| Formula | Case | Method | Remark | Result |
|---|---|---|---|---|
| In-Ga-Zn oxide (amorphous, 2:3:1 metal atomic ratio) | O atom (bonded to 1 In, 1 Ga and 1 Zn; 3.43 Å from the defect) at an O vacancy with one H 2.0 Å away (charge -1; as H on metal; the missing O was bonded to 1 In and 2 Ga; the metals nearest to the vacant site are In at 1.5 Å, Ga at 2.0 Å, Ga at 2.6 Å, Zn at 3.3 Å and Ga at 3.4 Å) | r2SCAN | such values missed their lab check; a learned potential made the glass; it may ionize in a larger cell; metals trap two of the electrons, and in HSE06 such forms are almost never as stable as charge +1 | ¹⁷O NMR quadrupolar coupling parameter C_Q 5.37 MHz; quadrupolar asymmetry 0.25 |
| a-InZnO (In:Zn = 1:1) | O atom (bonded to 3 In and 1 Zn; 3.93 Å from the defect) at an O vacancy with one H 3.6 Å away (charge -1; as H on metal; the missing O was bonded to 1 In and 3 Zn; the metals nearest to the vacant site are In at 2.0 Å, Zn at 2.1 Å, In at 2.4 Å, In at 2.6 Å and Zn at 3.1 Å) | r2SCAN | such values missed their lab check; a learned potential made the glass; it may ionize in a larger cell; metals trap two of the electrons, and in HSE06 such forms are almost never as stable as charge +1 | ¹⁷O NMR quadrupolar coupling parameter C_Q -1.82 MHz; quadrupolar asymmetry 0.23 |
| amorphous Ga-Zn oxide (Ga:Zn = 1:2) | O atom (bonded to 3 Ga; 2.60 Å from the defect) at an O vacancy (charge 0; the missing O was bonded to 1 Ga and 2 Zn; nearest metals Ga at 1.5 Å, Zn at 1.5 Å, Zn at 2.1 Å, Ga at 3.2 Å and Zn at 3.4 Å) | LAK on r²SCAN geometries | such values missed their lab check; a learned potential made the glass | ¹⁷O NMR quadrupolar coupling parameter C_Q 5.43 MHz |
| a-GaZnO (Ga:Zn = 5:1) | O atom (bonded to 2 Ga and 1 Zn; to 3 Ga and 1 Zn without the defect; 3.12 Å from the defect) at an O vacancy (charge 0; the missing O was bonded to 3 Ga; nearest metals Ga at 1.5 Å, Ga at 1.8 Å, Ga at 2.4 Å, Zn at 3.2 Å and Ga at 3.5 Å) | LAK on r²SCAN geometries | such values missed their lab check; a learned potential made the glass | ¹⁷O NMR quadrupolar coupling parameter C_Q 5.70 MHz |
| amorphous In-Zn oxide (In:Zn = 1:3) | O atom (bonded to 4 Zn; 3.51 Å from the defect) at an O vacancy holding one H (charge -1; as H on metal; the missing O was bonded to 1 In and 3 Zn; nearest metals In at 1.5 Å, Zn at 1.8 Å, Zn at 1.9 Å, Zn at 2.2 Å and In at 3.3 Å) | r2SCAN | such values missed their lab check; a learned potential made the glass; it may ionize in a larger cell; metals trap two of the electrons, and in HSE06 such forms are almost never as stable as charge +1 | ¹⁷O NMR quadrupolar coupling parameter C_Q 1.21 MHz; quadrupolar asymmetry 0.46 |
| amorphous In-Ga-Zn oxide (In:Ga:Zn = 4:1:1) | O atom (bonded to 4 In; 3.42 Å from the defect) at interstitial H (charge -1; as H on metal; nearest metals In at 1.8 Å, In at 3.1 Å, In at 3.4 Å, In at 3.5 Å and In at 3.5 Å) | LAK on r²SCAN geometries | such values missed their lab check; a learned potential made the glass; usually not the lowest form at this charge | ¹⁷O NMR quadrupolar coupling parameter C_Q 3.30 MHz |
| a-InGaO (In:Ga = 2:1) | O atom (bonded to 3 In and 1 Ga; 2.65 Å from the defect) at interstitial H (charge +1; as a hydroxyl; nearest metals In at 2.5 Å, In at 2.5 Å, In at 2.8 Å, In at 3.0 Å and In at 3.1 Å) | r2SCAN | such values missed their lab check; a learned potential made the glass | ¹⁷O NMR quadrupolar coupling parameter C_Q 2.47 MHz; quadrupolar asymmetry 0.77 |
| In-Ga-Zn oxide (amorphous, 2:1:2 metal atomic ratio) | O atom (bonded to 2 In, 1 Ga and 1 Zn at 1.85 to 2.58 Å), melt-quench model no. 6, without defects | r²SCAN with semicore states | such values missed their lab check; a learned potential made the glass | ¹⁷O NMR quadrupolar coupling parameter C_Q 3.64 MHz |